First-principles data

Calculations on Ti3Sb (space group Pm-3n) (-0.8% uniaxial strain along [001]) with GGA-PBE yield a calculated band gap of 0.00 eV. Measurements on unstrained Ti3Sb (A15, Pm-3n) find a band gap of 0 eV (a metal, no gap).
With HSE06@PBE, we obtain for Mg2Zn2S3Se (space group P3m1) a calculated band gap of 2.77 eV.